Calculated properties

band alignment in G0W0 (on r2SCAN's bands) predicts that the (110) surface of Ba3Sn2(BO3)3Br (C2221) has an E$_{vac}$ − E$_{VBM}$ (G0W0, lowest-energy surface) of 6.73 eV and an electron affinity χ at the G_0W_0 level of 2.07 eV.
DFT (r2SCAN) predicts that orthorhombic Sn$_4$Ir$_3$O$_{14}$ (Cmmm, no. 65) (remark: the magnetic order is undecided) has a net magnetization of 0.00 Bohr magnetons per atom.